| Formula | Space group | Functional | Formation enthalpy [eV atom⁻¹] |
|---|---|---|---|
| Ir3Ge | Pm-3m | DFT (r2SCAN) | 0.08 |
| ordered HgSe0.5Te0.5 | I212121 | DFT-PBEsol | -0.15 |